When Ni2Cu2Al2In (Amm2, #38) is calculated with r2SCAN, the average nearest-neighbor distance around In (CN = 14) is 2.770 Å.